Q: What does r²SCAN+rVV10 give for BCl3 adsorbed on bare 4H-SiC(11-20) (coverage 0.93 per nm², intact) (remark: at best metastable, as a reacted form is lower in r2SCAN+rVV10)?
A: The adsorption-induced deformation energy of the surface is 0.63 eV, the adsorbate preparation energy is 2.91 eV, the interaction energy between the deformed adsorbate and the deformed surface is -6.74 eV, the dispersion component of the adsorption energy from the nonlocal correlation functional is -0.43 eV, the change in zero-point energy upon adsorption is 0.03 eV and the highest harmonic vibrational frequency of the adsorbate is 999 cm-1.

Q: What does r²SCAN+rVV10 give for RuO4 adsorbed on chlorinated rutile TiO2(110), with 2.6 terminal Cl and 2.6 bridging Cl per nm² (coverage 0.87 per nm², intact)?
A: The adsorption-induced deformation energy of the surface is 0.12 eV, the adsorbate preparation energy is 0.04 eV, the interaction energy between the deformed adsorbate and the deformed surface is -1.35 eV, the dispersion component of the adsorption energy from the nonlocal correlation functional is -0.46 eV, the change in zero-point energy upon adsorption is 0.03 eV and the highest harmonic vibrational frequency of the adsorbate is 996 cm-1.

Task: estimate the r²SCAN+rVV10 result for HCOOH on hydroxylated β-phase Ga2O3(010), 5.8 terminal and 5.8 bridging OH per nm² (non-dissociative adsorption, θ = 0.73 nm⁻²) (remark: partly dissociated, with a bond stretched by over 18%; at best metastable, as a reacted form is lower in r2SCAN+rVV10).
Answer: adsorption-induced deformation energy of the surface 0.82 eV, adsorbate preparation energy 0.84 eV, interaction energy between the deformed adsorbate and the deformed surface -2.96 eV, dispersion component of the adsorption energy from the nonlocal correlation functional -0.24 eV, change in zero-point energy upon adsorption -0.03 eV and highest harmonic vibrational frequency of the adsorbate 3005 cm-1

Q: What does r²SCAN+rVV10 give for adsorbed O3 on clean ZrN(100) (non-dissociative adsorption, θ = 0.73 nm⁻²) (remark: the program warned about an electronic state; at best metastable, as a reacted form is lower in r2SCAN+rVV10)?
A: The adsorption-induced deformation energy of the surface is 1.18 eV, the adsorbate preparation energy is 1.71 eV, the interaction energy between the deformed adsorbate and the deformed surface is -8.87 eV, the dispersion component of the adsorption energy from the nonlocal correlation functional is -0.20 eV, the change in zero-point energy upon adsorption is 0.04 eV and the highest harmonic vibrational frequency of the adsorbate is 840 cm-1.

Task: estimate the r²SCAN+rVV10 result for WF6 on bare (unpassivated) zincblende ZnS(110) (non-dissociative adsorption, θ = 0.82 nm⁻²).
Answer: adsorption-induced deformation energy of the surface 0.22 eV, adsorbate preparation energy 1.22 eV, interaction energy between the deformed adsorbate and the deformed surface -1.90 eV and dispersion component of the adsorption energy from the nonlocal correlation functional -0.36 eV

Q: What does r²SCAN+rVV10 give for Zr(NMe2)4 adsorbed on fluorinated bixbyite In2O3(111), with 3.4 bridging F per nm² (coverage 0.56 per nm², intact) (remark: a bond of the surface opens)?
A: The adsorption-induced deformation energy of the surface is 1.33 eV, the adsorbate preparation energy is 1.87 eV, the interaction energy between the deformed adsorbate and the deformed surface is -6.37 eV and the dispersion component of the adsorption energy from the nonlocal correlation functional is -1.00 eV.

Task: estimate the r²SCAN+rVV10 result for Mo(CO)6 on clean monoclinic HfO2(001) (non-dissociative adsorption, θ = 0.95 nm⁻²) (remark: the surface is metastable, as it has a lower form; a bond of the surface opens).
Answer: adsorption-induced deformation energy of the surface 4.27 eV, adsorbate preparation energy 3.39 eV, interaction energy between the deformed adsorbate and the deformed surface -9.94 eV and dispersion component of the adsorption energy from the nonlocal correlation functional -0.58 eV

Task: estimate the r²SCAN+rVV10 result for SiMe3(NMe2) adsorbed on bare tetragonal SrTiO3(001), SrO-ended (non-dissociative adsorption, θ = 0.83 nm⁻²) (remark: the real surface's reconstruction is left out).
Answer: adsorption-induced deformation energy of the surface 0.02 eV, adsorbate preparation energy 0.13 eV, interaction energy between the deformed adsorbate and the deformed surface -1.20 eV and dispersion component of the adsorption energy from the nonlocal correlation functional -0.48 eV

Q: What does r²SCAN+rVV10 give for HBr adsorbed on germanium (100)-(2×1) with one SH and one H on every dimer, the SH groups lined up on the same side of the row (non-dissociative adsorption, θ = 0.78 nm⁻²)?
A: The adsorption-induced deformation energy of the surface is 0.06 eV, the adsorbate preparation energy is 0.06 eV, the interaction energy between the deformed adsorbate and the deformed surface is -0.47 eV, the dispersion component of the adsorption energy from the nonlocal correlation functional is -0.12 eV, the change in zero-point energy upon adsorption is 0.03 eV and the highest harmonic vibrational frequency of the adsorbate is 1829 cm-1.

Task: estimate the r²SCAN+rVV10 result for pyridine adsorbed on a free monolayer of MoSe2 (non-dissociative adsorption, θ = 0.66 nm⁻²).
Answer: adsorption-induced deformation energy of the surface 0.00 eV, adsorbate preparation energy 0.00 eV, interaction energy between the deformed adsorbate and the deformed surface -0.47 eV and dispersion component of the adsorption energy from the nonlocal correlation functional -0.32 eV

Q: What does r²SCAN+rVV10 give for NO adsorbate on the unpassivated Ta-terminated θ-TaN(0001) surface (non-dissociative adsorption, θ = 1.12 nm⁻²) (remark: the surface is metastable, as it has a lower form; at best metastable, as a reacted form is lower in r2SCAN+rVV10)?
A: The adsorption-induced deformation energy of the surface is 0.08 eV, the adsorbate preparation energy is 1.94 eV, the interaction energy between the deformed adsorbate and the deformed surface is -7.00 eV, the dispersion component of the adsorption energy from the nonlocal correlation functional is -0.21 eV, the change in zero-point energy upon adsorption is 0.04 eV and the highest harmonic vibrational frequency of the adsorbate is 993 cm-1.

Q: What does r²SCAN+rVV10 give for SiMe3(NMe2) adsorbed on fluorinated MgO(111), with 13.1 bridging F per nm² (non-dissociative adsorption, θ = 1.09 nm⁻²)?
A: The adsorption-induced deformation energy of the surface is 0.00 eV, the adsorbate preparation energy is 0.01 eV, the interaction energy between the deformed adsorbate and the deformed surface is -0.44 eV and the dispersion component of the adsorption energy from the nonlocal correlation functional is -0.35 eV.